Compound, Symmetry, experimental value, Method, Result
AuSH, Aem2, -, r²SCAN+D4, formation energy -0.1 eV/atom
La3PCl3, Pm-3m, -, r²SCAN, formation energy -2.2 eV/atom
cubic MoC, Fm-3m, density = 9.15 g/cm³ (fcc), r²SCAN, mass per unit volume 8.65 g/cm³; atomisation energy per atom 6.46 eV/atom; total DOS at the Fermi energy 0.583 per eV per atom
TiO, Fm-3m, -, "r²SCAN, from the Fermi surface", average plasma frequency ωp 5.64 eV